When an unsupported (111) nanosheet comprising 3 cationic layers of c-ZrO$_{2}$ (Fm-3m) (clean slab with symmetry constraints) is calculated with r²SCAN+rVV10 (remark: not checked against measurements; keeps its phase only while its symmetry is held), the avg. cation Bader charge, cation layer no. 1 from surface, avg. of both faces is 2.69 e and the avg. cation Bader charge, cation layer no. 2 from surface, avg. of both faces is 2.72 e.
When a free-standing (001) film of 7 cation layers cut from tetragonal (P42/nmc) HfO2 (indexed on a 3.6 × 3.6 × 5.2 Å cell, bare) is calculated with r²SCAN+rVV10 (remark: not checked against measurements), the avg. cation Bader charge, cation layer no. 1 from surface, avg. of both faces is 2.58 e, the avg. cation Bader charge, cation layer no. 2 from surface, avg. of both faces is 2.65 e, the avg. cation Bader charge, cation layer no. 3 from surface, avg. of both faces is 2.66 e and the avg. cation Bader charge, cation layer no. 4 from surface, avg. of both faces is 2.66 e.
We ran r²SCAN+rVV10 on a freestanding Hf$_{0.5}$Zr$_{0.5}$O$_{2}$ membrane with (001) faces and 6 cation layers, derived from the tetragonal P42/nmc polymorph (alternating Hf/Zr planes, coverage of 2 O_ads (peroxo) per 26 Å² per side, indexed to a 3.6 × 3.6 × 5.2 Å cell) (remark: not checked against measurements) and found that its avg. cation Bader charge, cation layer no. 1 from surface, avg. of both faces is 2.60 e, its avg. cation Bader charge, cation layer no. 2 from surface, avg. of both faces is 2.67 e and its avg. cation Bader charge, cation layer no. 3 from surface, avg. of both faces is 2.67 e.